Simulation summary

When Sc<sub>5</sub>InN<sub>6</sub> (C2/m) is calculated with GGA-PBEsol, the formation energy is -1.7 eV per atom.
We ran GGA-PBE on CuZr (Cm) and found that its formation energy is -0.1 eV per atom.
When W<sub>3</sub>HfSe<sub>5</sub>Te<sub>3</sub> (Pm) is calculated with PBE+D3(BJ), the formation energy is -0.5 eV per atom.
When Nb4C3Si (P63/mmc) is calculated with GGA-PBEsol, the formation energy is -0.7 eV per atom.